DFT results

We ran r²SCAN+D3(BJ) on a sheet of AlSe (space group C2/m) (4 layers) and found that its CBM effective mass is 0.39 mₑ.
When SnGeSi(100) surface (space group C2/m, monoclinic) (12.4 Å film, hydrogen-capped) is calculated with DFT-PBE, the EA is 3.85 eV.
We ran DFT-PBEsol on Si_As (site 1 of 3) in ordered MoP₀.₅As₁.₅ (space group Cm, monoclinic) (16.7% Si) and found that its near-Fermi-level density of states (DOS, window half-width ≈ 0.4 eV) is 0.332 states/eV per atom.
When the (11-20) surface of CdMgS2 (space group P3m1) (4.1 Å film) is calculated with DFT (LDA), the EA is 3.81 eV.
When a neutral Ge vacancy (site 1 of 2) in R8 Ge (space group R-3) (32-atom cell) is calculated with GFN1-xTB (tight binding), the near-Fermi-level density of states (DOS, window half-width ≈ 0.4 eV) is 0.308 states/eV per atom.
We ran DFT-r2SCAN on V_Li⁰ (site 1 of 2) in Li₂CuMoWO₈ (space group P1, triclinic) (26-atom cell) and found that its average displacement of first-nearest-neighbor atoms away from the defect site is 0.089 Å and its max. displacement of host atoms is 0.135 Å.
We ran PBE+D3(BJ) on MoReS₄ (space group Cm, monoclinic) and found that its formation enthalpy is -0.71 eV atom⁻¹.
When Ga₃P₂As(11-20) surface (space group P3m1, trigonal) (7.8 Å film) is calculated with HSE06@PBE, the EA is 3.86 eV.